DFT results

Na2SrGeS4 (I-42m, No. 121), -1.5% uniaxial strain along [001] by MACE-MPA-0 (machine-learned potential) => energy relative to the unstrained cell 0.870 meV/atom, uniaxial stress, positive in tension -0.769 GPa
Si5C3Ge2 (I-4m2), -3% biaxial strain in the (001) plane by SevenNet-0 (machine-learned potential) (remark: doubtful: it relaxed to a cell whose proportions differ from the given one's by over 8%) => energy relative to the unstrained cell 11.56 meV/atom, mean in-plane stress, positive in tension -4.231 GPa
Ba2MnVSb4 (I-4m2, No. 119), +3% biaxial strain in the (001) plane by MACE-MPA-0 (machine-learned potential) (remark: not the ground state) => energy relative to the unstrained cell 9.585 meV/atom, mean in-plane stress, positive in tension 1.580 GPa
WMoS3Te (P3m1), +0.8% biaxial strain in the (0001) plane by PBE+D3(BJ) => energy relative to the unstrained cell 1.766 meV/atom, mean in-plane stress, positive in tension 1.989 GPa
barium nickel fluoride (Cmc21, No. 36), +0.75% uniaxial strain along [100] by PET-OMat-S (machine-learned potential) => energy relative to the unstrained cell 0.239 meV/atom, uniaxial stress, positive in tension 0.649 GPa
GeSi2O6 (C2, No. 5), -1.6% uniaxial strain along [001] by MACE-MPA-0 (machine-learned potential) => energy relative to the unstrained cell 0.995 meV/atom, uniaxial stress, positive in tension -1.459 GPa
BaSrZrSnO6 (F-43m, No. 216), +1.6% biaxial strain in the (001) plane, other dimensions held by PBEsol => energy relative to the unstrained cell 7.968 meV/atom, mean in-plane stress, positive in tension 5.745 GPa
ScInGaN3 (Imm2, No. 44), -1.2% biaxial strain in the (001) plane by optB88-vdW => energy relative to the unstrained cell 1.937 meV/atom, mean in-plane stress, positive in tension -1.872 GPa
ZrTiS4 (P-3m1), +2.4% biaxial strain in the (0001) plane, other dimensions held by MACE-MPA-0+D3(BJ) (machine-learned potential) => energy relative to the unstrained cell 12.45 meV/atom, mean in-plane stress, positive in tension 3.814 GPa
ordered Ge0.25Si0.75C (Cm, No. 8), +3% shear strain between [001] and [010] by PET-MAD-S 1.6 (machine-learned potential) => energy relative to the unstrained cell 5.120 meV/atom, shear stress 5.179 GPa
zirconium disulfide (P-3m1, No. 164), -1.5% biaxial strain in the (0001) plane by r²SCAN (remark: doubtful: it includes the strain energy of another functional's geometry) => energy relative to the unstrained cell 18.03 meV/atom
PdNi7Si8 (Cm), -3% biaxial strain in the (001) plane by GFN1-xTB (tight binding) (remark: doubtful: it relaxed to a cell whose proportions differ from the given one's by over 8%) => energy relative to the unstrained cell 10.95 meV/atom, mean in-plane stress, positive in tension -3.956 GPa
Nb2Ti2CN3 (Cmmm, No. 65), -2.25% uniaxial strain along [001], other dimensions held by PET-OMat-S (machine-learned potential) => energy relative to the unstrained cell 8.287 meV/atom, uniaxial stress, positive in tension -11.55 GPa
ordered BaZr0.5Ti0.5O3 (P4/mmm, No. 123), -0.8% uniaxial strain along [001] by PBE => energy relative to the unstrained cell 0.725 meV/atom, uniaxial stress, positive in tension -1.985 GPa
cubic BaZrO3 (Pm-3m), +3% biaxial strain in the (001) plane by rigid-ion Morse (force field) => energy relative to the unstrained cell 30.98 meV/atom, mean in-plane stress, positive in tension 10.34 GPa
TiSiO4 (P2), +1.2% biaxial strain in the (001) plane by MACE-MPA-0 (machine-learned potential) => energy relative to the unstrained cell 0.613 meV/atom, mean in-plane stress, positive in tension 0.509 GPa